DFT results

Compound & Symmetry & Method & Softest optical mode frequency at q = 0 (negative if unstable) [cm^-1] \\
\hline
KInSe & #63 & PBEsol & 49.34 \\
AuCu & #141 & PET-MAD-S 1.6 (machine-learned potential) & 96.04 \\